First-principles data

Within r²SCAN, NbV2Au2 (I4/mmm, tetragonal) is found to have a theoretical band gap of 0.00 eV.